DFT results

According to HSE06 on r2SCAN geometries, an O atom (bonded to 2 Ga and 1 Zn at 1.83 to 2.06 Å) in amorphous InGaZnO$_{4}$ with a low mass density of 4.75 g cm⁻³ (pristine structure from quench run 5) (remark: such values missed their lab check; a learned potential made the glass) has a C_Q (e²qQ/h) of ¹⁷O of 5.64 MHz.